Simulation summary

formula & case & functional & remark & result \\
\hline
OH-terminated amorphous InGaZnO₄ (6.9 OH/nm²) & reaction O-AlMe(OiPr)* + H2O → O-Al(OH)(OiPr)* + CH4 (co-reactant's ligand exchange; following O-H* + AlMe2(OiPr) → O-AlMe(OiPr)* + CH4; the grafted Al is bonded to two O of the surface), cell cross-section 1.16 nm² parallel to the surface & ωB97M-V//r²SCAN+rVV10 & not checked against measurements; one patch of a glass that a learned potential made & ΔE_ads before reaction (negative if bound) -0.86 eV; E(separated products) − E(separated reactants) -1.40 eV; ΔE_rxn from the separated reactants to the adsorbed products, prior to desorption -1.57 eV; desorption energy of the gas-phase product 0.17 eV \\
low-cristobalite SiO₂(101) with 4.9 single silanol groups per square nanometre & reaction O-WF5* + NH3 → O-WF4(NH2)* + HF (co-reactant's ligand exchange; following O-H* + WF6 → O-WF5* + HF; the grafted W is bonded to one O of the surface), cell cross-section 1.63 nm² parallel to the surface & HSE06-D3(BJ)//r²SCAN+rVV10 & not checked against measurements & ΔE_ads before reaction (negative if bound) -0.73 eV; reaction energy from separated reactants to separated products, best site found 0.22 eV \\
hydroxyl-covered α-Al₂O₃(0001) surface bearing 15.3 bridging OH groups nm⁻² & reaction O-H* + InMe3 → O-InMe2* + CH4 (first ligand exchange), cell cross-section 1.37 nm² parallel to the surface & ωB97M-V//r²SCAN+rVV10 & not checked against measurements & ΔE_ads before reaction (negative if bound) -1.30 eV; E(separated products) − E(separated reactants) -1.53 eV; reaction energy from separated reactants to separated products, best site found -1.63 eV; ΔE_rxn from the separated reactants to the adsorbed products, prior to desorption -1.73 eV; desorption energy of the gas-phase product 0.20 eV \\
Si₀.₅Ge₀.₅(100)-(2×1) with one F per dimer atom & etch step (*Ge)(*Si)SiF2 + HF(g) → (*Si)SiF3 + *GeH (HF breaking the Si-Ge back bond; once the site has reacted with 1 F2), Si centre initially coordinated by F at 1.59 and 1.59 Å, Si at 2.34 Å and Ge at 2.38 Å, 1.22 nm² supercell & r²SCAN+rVV10 & not checked against measurements; one random arrangement of the alloy & adsorption energy of the reactant in the initial state, negative when bound -0.54 eV; energy of the product relative to the separated reactants -1.11 eV \\
uncovered GaAs (110) crystal face & etch step HCl(g) → Cl (on 1 Ga) + H (on 1 As) (HCl splitting its H-Cl bond, starting over Ga and As), computational cell spanning 1.35 nm² in the surface plane & rev-vdW-DF2//r²SCAN+rVV10 & not checked against measurements & energy of adsorption before reaction (negative = favourable) -0.26 eV; energy change on forming the product from the separated reactants -1.15 eV \\
mixed-dimer (2×4) reconstruction of clean InP(001) & reaction Zn(C2H5)2(g) → ZnC2H5* + C2H5* (dissociative adsorption; ZnC2H5 goes to the P atom and C2H5 to the In atom) at the two atoms of one dimer (bare In and bare P), cell cross-section 2.77 nm² parallel to the surface & HSE06-D3(BJ)//r²SCAN+rVV10 & not checked against measurements & ΔE_ads before reaction (negative if bound) -0.80 eV; E(product) − E(separated reactants) -1.51 eV \\
clean Ge(100)-p(2×2) with buckled dimers & etch step CCl4(g) → CCl3 (on 1 Ge) + Cl (on 1 Ge) (CCl4 breaking its C-Cl bond), simulation cell with a 1.28 nm² cross-section parallel to the surface & HSE06-D3(BJ)//r²SCAN+rVV10 & not checked against measurements & adsorption energy of the reactant in the initial state, negative when bound -0.56 eV; energy of the product relative to the separated reactants -2.97 eV \\
β-ZrF₄ (100) surface & ligand transfer F* + HCl → Cl* + HF, which hands Cl to a top Zr atom (originally bonded to 6 F), simulation cell with a 1.54 nm² cross-section parallel to the surface & HSE06-D3(BJ)//r²SCAN+rVV10 & not checked against measurements & adsorption energy of the reactant in the initial state, negative when bound -0.56 eV; energy of reaction between the separated reactants and the separated products 0.18 eV; ΔE_rxn (separated reactants → adsorbed products, before desorption) -0.20 eV; desorption energy of the volatile product 0.38 eV \\
zinc-blende ZnS(110), with one H2S for each top Zn, a third of them split into SH and H & reaction S-H* + HfCl4 → S-HfCl3* + HCl (first ligand exchange), 1.22 nm² cell & ωB97M-V//r²SCAN+rVV10 & not checked against measurements & ΔE_ads before reaction (negative if bound) -1.18 eV; E(separated products) − E(separated reactants) -0.23 eV; reaction energy from separated reactants to separated products, best site found -0.70 eV; ΔE_rxn from the separated reactants to the adsorbed products, prior to desorption -0.50 eV; desorption energy of the gas-phase product 0.27 eV \\
(111) surface of silicon with one Br atop every top-layer Si atom & etch step (*Si)3SiBr + Br2(g) → (*Si)2SiBr2 + *SiBr (Br2 breaking the Si-Si back bond), simulation cell with a 1.15 nm² cross-section parallel to the surface & HSE06-D3(BJ)//r²SCAN+rVV10 with a ωB97M-V cluster correction & not checked against measurements & adsorption energy of the reactant in the initial state, negative when bound -0.21 eV \\
β-Si₃N₄(0001) surface with 6.0 OH groups and 6.0 NH groups per nm² & etch step (*N)2(*NH)Si(OH) + HF(g) → (*N)(*NH)SiF(OH) + *NH (HF breaking the Si-N back bond (to *N), with a neighbouring group of the surface as the proton's relay), computational cell spanning 1.50 nm² in the surface plane & r²SCAN+rVV10 & not checked against measurements; the surface is metastable, as it has a lower form & energy of adsorption before reaction (negative = favourable) -0.59 eV; energy change on forming the product from the separated reactants 0.05 eV; ΔE_rxn (separated reactants → product, best site found) -0.35 eV \\
Si(001)-(2×1) with H on the surrounding sites and one subsurface P atom right under the reaction site & reaction Si2H6(g) → SiH3* + SiH3* (dissociative adsorption) at the two atoms of one dimer (bare Si and bare Si), cell cross-section 2.36 nm² parallel to the surface & rev-vdW-DF2//r²SCAN+rVV10 & not checked against measurements & ΔE_ads before reaction (negative if bound) -0.44 eV; E(product) − E(separated reactants) -1.64 eV \\
AlN(0001)-(2×2):H with N adatoms & reaction Ga(CH3)3(g) + H* → Ga(CH3)2* + CH4(g) (exchange with a surface group; the molecule's C atom bonds to the surface group's H atom, and the rest of the molecule stays on the surface) at a surface N adatom, cell cross-section 1.00 nm² parallel to the surface & rev-vdW-DF2//r²SCAN+rVV10 & not checked against measurements & ΔE_ads before reaction (negative if bound) -0.89 eV; E(separated products) − E(separated reactants) -0.89 eV; ΔE_rxn from the separated reactants to the adsorbed products, prior to desorption -1.10 eV; desorption energy of the gas-phase product 0.22 eV \\
NiCl₂(101̄4) slab & ligand transfer Cl* + Si(CH3)3(NMe2) → NMe2* + SiCl(CH3)3, which hands NMe2 to a top Ni atom (originally bonded to 5 Cl), simulation cell with a 1.44 nm² cross-section parallel to the surface & r²SCAN+rVV10 & not checked against measurements & adsorption energy of the reactant in the initial state, negative when bound -1.21 eV; energy of reaction between the separated reactants and the separated products -0.08 eV \\
OH-terminated amorphous HfO₂ (6.7 OH/nm²) & reaction O-H* + ZrCp(NMe2)3 → O-Zr(C5H5)(NMe2)2* + HNMe2 (first ligand exchange), cell cross-section 1.19 nm² parallel to the surface & RPBE//r²SCAN+rVV10 & not checked against measurements; one patch of a glass that a learned potential made & ΔE_ads before reaction (negative if bound) 0.75 eV; reaction energy from separated reactants to separated products, best site found -0.06 eV \\
4H-SiC(0001), with one H on each top Si atom & reaction Si-H* + MoO2Cl2 → Si-MoO2Cl* + HCl (ligand exchange on a hydrogen-ended surface), cell cross-section 0.98 nm² parallel to the surface & ωB97M-V//r²SCAN+rVV10 & not checked against measurements; on the hexagonally stacked one of this polytype's two terraces & ΔE_ads before reaction (negative if bound) -0.31 eV; reaction energy from separated reactants to separated products, best site found 1.09 eV \\
GaN(101̄0) surface, no adsorbates or surface termination groups & reaction SiMe3(NMe2) → SiMe3* + NMe2* (dissociative adsorption), cell cross-section 0.99 nm² parallel to the surface & HSE06-D3(BJ)//r²SCAN+rVV10 & not checked against measurements & ΔE_ads before reaction (negative if bound) -1.85 eV; E(product) − E(separated reactants) -2.45 eV \\
bare Cu(111) & etch step NF3(g) → F (on 3 Cu) + NF2 (on 1 Cu) (NF3 breaking its N-F bond), 0.88 nm² cell & r²SCAN+rVV10 & not checked against measurements & adsorption energy of the reactant in the initial state, negative when bound -0.23 eV; energy of the product relative to the separated reactants -2.16 eV \\
YF₃(010) slab & ligand transfer F* + AlCl(CH3)2 → CH3* + AlFCl(CH3), which hands CH3 to a top Y atom (originally bonded to 8 F), simulation cell with a 1.66 nm² cross-section parallel to the surface & HSE06-D3(BJ)//r²SCAN+rVV10 & not checked against measurements & adsorption energy of the reactant in the initial state, negative when bound -1.60 eV; energy of reaction between the separated reactants and the separated products 0.93 eV; ΔE_rxn (separated reactants → adsorbed products, before desorption) -1.19 eV; desorption energy of the volatile product 2.12 eV \\
clean rhodium (111) surface & reaction WCl5 → WCl4* + Cl* (dissociative adsorption), cell cross-section 0.99 nm² parallel to the surface & r²SCAN+rVV10 & not checked against measurements; r2SCAN+rVV10's magnetism here may be an artefact & ΔE_ads before reaction (negative if bound) -4.58 eV; E(product) − E(separated reactants) -4.78 eV; reaction energy ΔE, separated reactants → product, at the most favorable site found -4.99 eV \\
(2×1) oxygen-covered W(110) surface at half-monolayer coverage in threefold sites & reaction SiMe3(NMe2) → SiMe3* + NMe2* (dissociative adsorption), cell cross-section 1.13 nm² parallel to the surface & rev-vdW-DF2//r²SCAN+rVV10 & not checked against measurements & ΔE_ads before reaction (negative if bound) -0.67 eV; E(product) − E(separated reactants) -1.26 eV; reaction energy ΔE, separated reactants → product, at the most favorable site found -1.66 eV \\